DFT results

With r²SCAN+rVV10 with HSE06 band edges, we obtain for a cubic MgSe(100)/cubic Ge(110) stack, fit 4 a valence band lineup (MgSe measured from Ge) of -2.13 eV and a conduction band lineup (MgSe measured from Ge) of -0.262 eV.
Calculations on orthorhombic Sr<sub>3</sub>P<sub>4</sub>(110) with a fcc Cu(100) overlayer with r²SCAN+rVV10 yield a shortest interfacial contact distance of 2.24 Å and an interface dipole (ID) of 1.52 eV.
Calculations on Pm-3m TiRu(111) on P-3m1 BaMg2Bi2(0001) with r²SCAN+rVV10 with HSE06 band edges (remark: this method failed a lab check: a barrier's change between two metals on one substrate) yield an electron barrier height of 0.452 eV.
Calculations on a rock-salt LiI(110)/monoclinic Cu<sub>2</sub>SnS<sub>3</sub>(010) stack with r²SCAN+rVV10 with HSE06 band edges yield a valence band lineup (LiI measured from Cu<sub>2</sub>SnS<sub>3</sub>) of -1.17 eV and a conduction band lineup (LiI measured from Cu<sub>2</sub>SnS<sub>3</sub>) of 3.19 eV.
With HSE06+SOC, we obtain for the AlAs<sub>0.25</sub>Sb<sub>0.75</sub>/AlSb heterojunction on a (001) Al<sub>0.375</sub>Ga<sub>0.625</sub>Sb substrate a conduction band lineup (AlSb measured from AlAs<sub>0.25</sub>Sb<sub>0.75</sub>) of 0.216 eV, a valence band lineup (AlAs<sub>0.25</sub>Sb<sub>0.75</sub> measured from AlSb) of -0.0788 eV, a theoretical band gap E<sub>g</sub> of AlAs<sub>0.25</sub>Sb<sub>0.75</sub> of 1.35 eV and a theoretical band gap E<sub>g</sub> of AlSb of 1.49 eV.
With HSE06 with r²SCAN's spin-orbit shift, we obtain for the 2D heterostructure InOBr/BiITe a theoretical band gap E<sub>g</sub> of BiITe of 1.17 eV and a theoretical band gap E<sub>g</sub> of InOBr of 3.65 eV.
Calculations on CoAl(110) on LaScO3(100) (orthorhombic perovskite structure) with r²SCAN+rVV10 (remark: this method failed a lab check: a work of adhesion's change between two substrates) yield a reversible work per unit area to separate the interface into two free surfaces of 1.48 J/m², an adhesion energy W<sub>ad</sub> (capped at twice the metal's surface energy) of 1.48 J/m² and a Young contact angle θ<sub>Y</sub> of 117 degrees.
Calculations on the 2D heterostructure CaFI/ZrS<sub>2</sub> with r²SCAN+rVV10 with HSE06 band edges (remark: this method failed a lab check: barrier for holes) yield a valence band lineup (ZrS<sub>2</sub> measured from CaFI) of 0.0555 eV.
Calculations on a monoclinic CaGa<sub>4</sub>O<sub>7</sub>(20-1)/trigonal TiS<sub>2</sub>(0001) stack with r²SCAN+rVV10 with HSE06 band edges yield a valence band lineup (CaGa<sub>4</sub>O<sub>7</sub> measured from TiS<sub>2</sub>) of -0.658 eV and a conduction band lineup (CaGa<sub>4</sub>O<sub>7</sub> measured from TiS<sub>2</sub>) of 3.21 eV.
With r²SCAN+rVV10, we obtain for Y<sub>2</sub>Hf<sub>2</sub>O<sub>5</sub>Se<sub>2</sub> (I4/mmm) (partner: Ag(001), face: (0 0 1)) a r2SCAN+rVV10 work of adhesion W<sub>ad</sub> with Ag(001) of 0.65 J/m².
Calculations on orthorhombic SrSn(010) with a body-centered tetragonal In(101) overlayer with r²SCAN+rVV10 yield a work per unit area to separate the interface into two free surfaces of 1.03 J/m², a shortest interfacial contact distance of 3.03 Å and a contact potential difference Φ(In) − Φ(SrSn) of 1.86 eV.
With r²SCAN+rVV10 with HSE06 band edges, we obtain for HfS3 on SnSe2 (remark: this method failed a lab check: barrier for holes) a valence band lineup (SnSe<sub>2</sub> measured from HfS<sub>3</sub>) of 0.103 eV.
Calculations on orthorhombic SrHfO<sub>3</sub>(010) with a CsCl-type TmTl(100) overlayer with r²SCAN+rVV10 (remark: this method failed a lab check: work of separation) yield a work per unit area to separate the interface into two free surfaces of 2.21 J/m².
Calculations on orthorhombic BaH<sub>2</sub>(011) with a δ-Ni<sub>2</sub>Si(100) overlayer with r²SCAN+rVV10 yield a shortest interfacial contact distance of 1.49 Å and an interface dipole (ID) of 2.14 eV.
Calculations on orthorhombic Si<sub>2</sub>N<sub>2</sub>O(110) with a B2 TbMg(110) overlayer with r²SCAN+rVV10 (remark: this method failed a lab check: work of separation) yield a work per unit area to separate the interface into two free surfaces of 2.46 J/m².
With r²SCAN+rVV10 with HSE06 band edges, we obtain for F-43m AlSb(110) on I-42d CuGaS2(110) a valence band lineup (AlSb measured from CuGaS<sub>2</sub>) of 0.570 eV and a conduction band lineup (AlSb measured from CuGaS<sub>2</sub>) of -0.0597 eV.